Simulation summary

Formula & Space group & System & Functional & Result \\
\hline
YSc3AlN5 & Imm2 & -1.2% biaxial strain in the (010) plane & DFT-r2SCAN & energy relative to the unstrained cell 5.111 meV/atom; mean in-plane stress, positive in tension -5.813 GPa \\
Al$_{2}$Ni$_{3}$ & P4/mmm, tetragonal & +0.75% biaxial strain parallel to (001) & DFT-PBEsol & strain normal to the (001) plane -0.915 % \\
LuNiFeO4 & R3m & +1.2% biaxial strain in the (0001) plane & DFT-PBE & strain normal to the (0001) plane -1.254 % \\
Hf3Se5Te & - & sheet & GLLB-SC & theoretical band gap 1.11 eV \\